gaseous As(SH)2⁻, anion of: bis(sulfanyl)arsenic
functional: ωB97M-V//ωB97X-D3(BJ)
multiplicity of the most stable spin state: 1

gaseous InEt
functional: ωB97M-V//PBE0-D3(BJ)
multiplicity (2S + 1) of the ground state: 1